First-principles data

monoclinic Al₃N₄Y (Cm), F interstitial, ordered alloy / DD-RSH-CAM / F–Al nearest-neighbour bond length for charge -1 1.94 angstrom